{"formula": "PtNi3", "sg": "R-3m", "case": "(10-10) surface plane, 6.8 Å thick film", "xc": "HSE06", "remark": "doubtful: it includes the strain energy of another functional's geometry", "surface energy γ [J/m²]": 1.8}